{"compound": "EtOH adsorbed on bare bixbyite Y2O3(111)", "system": "molecularly adsorbed at 0.52 per nm²", "method": "r²SCAN+rVV10", "remark": "at best metastable, as a reacted form is lower in r2SCAN+rVV10", "shortest O(adsorbate)-Y(surface) bond length [Å]": 2.44, "shortest H(adsorbate)-Y(surface) bond length [Å]": 2.36, "minimum H···O distance of the O–H···O hydrogen bonds donated by the adsorbate [Å]": 1.53, "largest adsorption-induced change in O-H bond length [Å]": 0.086}